| Formula | Symmetry | Case | Method | Remark | Result |
|---|---|---|---|---|---|
| SnCd$_4$O$_5$ | I4, No. 79 | - | PBEsol | - | CBM effective mass 0.65 m_e |
| NiCo$_3$Rh$_8$Mo$_4$ | Cm, No. 8 | biaxially strained by +1% in the (010) plane | MACE-MPA-0 (machine-learned potential) | - | cell volume per atom 13.8 Å3/atom |
| HgZn3Se3Te | P3m1 | - | HSE06 | - | computed E$_{gap}$ 0.24 eV |
| AlRh$_7$ | Fm$\bar{3}$m, No. 225 | biaxially strained by -2.25% in the (001) plane | PET-MAD-S 1.6 (machine-learned potential) | - | E$_{strain}$ 17.67 meV/atom; ⟨σ$_∥$⟩ (tension positive) -9.720 GPa |
| Fe$_4$PtMn | Cmmm, No. 65 | - | PBEsol+DMFT | - | max. long-lived d moment (PM state) 3.618 μB; highest instantaneous on-site magnetic moment of the d electrons 3.766 μB |
| TlLiBr$_2$Cl$_2$ | Cm, No. 8 | - | HSE06+D3 | - | CBM effective mass 0.45 m_e |
| CdPbSSe | R3m | - | LDA | - | heat of formation -0.44 eV atom⁻¹ |
| Cu$_5$Pt | P2/m, No. 10 | - | HSE06 | without LO-TO splitting | highest optical phonon frequency at Γ 246 1/cm |
| TaSrH$_7$ | P2$_1$/m, No. 11 | at 3 GPa | HSE06 | - | computed minimum vertical band gap 2.470 eV |
| HT-copper(I) cyanide | - | constrained to the AgCN lattice | r2SCAN+D3(BJ) | - | directional harmonic mean hole mass ⟨1/m$_h$*⟩⁻¹ 2.791 m_e; G$_H$ 9.12 GPa; Young's modulus (Voigt–Reuss–Hill average) 18.41 GPa; elastic tensor component C$_{11}$ 2.68 GPa; elastic tensor component C$_{12}$ -1.50 GPa |
| hafnium ditelluride | P6$_3$mc, No. 186 | +1.6% biaxial strain parallel to (0001), zero out-of-plane strain | mBEEF | doubtful: the gap is so narrow that the bands may be crossed or inverted | computed minimum vertical band gap 0.773 eV |
| nickel ditelluride | P6$_3$/mmc, No. 194 | - | HSE12s | doubtful: it includes the strain energy of another functional's geometry | E − E(R$\bar{3}$m) 101.2 meV/atom |
| IrV$_5$ | Cmmm, No. 65 | at 8 GPa | BEEF-vdW | - | optical reflectance for 589 nm light 61.44 %; index of refraction at 589 nm 3.443; optical extinction coefficient at a wavelength of 589 nm 3.996; index of refraction at 193 nm 1.050; optical extinction coefficient at a wavelength of 193 nm 2.553 |
| Zn$_2$Si$_2$PSb$_2$As | P1, No. 1 | P1-type order, 50% pairs of dissimilar atoms | PET-MAD-S 1.6 (machine-learned potential) | - | G$_H$ 37.99 GPa; Young's modulus (Voigt–Reuss–Hill average) 94.67 GPa; ω$_{max}$(Γ) of the simulation cell 423.0 1/cm; energy relative to the C2 ordering -2.805 meV/atom; VRH Poisson's ratio 0.246; polycrystalline longitudinal sound velocity 4.896 km/s |
| AlAgMg$_2$ | P6$_3$/mmc, No. 194 | - | SevenNet-l3i5 (machine-learned potential) | without LO-TO splitting | highest optical phonon frequency at Γ 275 1/cm |
| Pt$_2$Ti$_2$VS$_{10}$ | P$\bar{3}$m1, No. 164 | constrained to the VSn$_2$Pt$_2$S$_{10}$ lattice | r2SCAN+D3(BJ) | - | net spin moment 0.07 μB/atom |